Computed values

## HfSi grown by three-step thermal ALD on Si-terminated HfSi(210) (indexed with b < c < a) from Hf(N(CH3)2)4, Si2Cl6 and H2 in that order, doses: 10 Pa for 2 s then 100 Pa for 10 s then 100 Pa for 10 s, with 5 s purges
a mean-field microkinetic model on RPBE//rev-vdW-DF2 (worse than guessing on published processes) results
remark: this model missed its lab check; growth from the precursor alone may be false; the model has no sink for the precursor's carbon, so any that stays limits growth; saturation is unsure, as dense layers rebuild the surface; no growth of HfSi; that may be false, as this functional puts deposition too far uphill
net number of Hf atoms deposited per unit area per cycle at 100 °C: 0.00 atoms/nm²
net number of Si atoms deposited per unit area per cycle at 100 °C: 0.00 atoms/nm²
net number of Hf atoms deposited per unit area per cycle at 200 °C: 0.00 atoms/nm²
net number of Si atoms deposited per unit area per cycle at 200 °C: 0.00 atoms/nm²
net number of Hf atoms deposited per unit area per cycle at 300 °C: 0.00 atoms/nm²
net number of Si atoms deposited per unit area per cycle at 300 °C: 0.00 atoms/nm²